According to r2SCAN+rVV10, cluster of 5 Re atoms on Cu(111) (energetically preferred flat adsorption geometry) has a shortest Re-Re distance within the cluster of 2.26 Å, a shortest distance to a surface Cu atom of 2.52 Å, a net Bader charge on the cluster of 0.21 e, a net Hirshfeld spin moment on the cluster of 2.4 μB and an adhesion energy against the free cluster frozen in this shape (positive if bound) of 11.87 eV.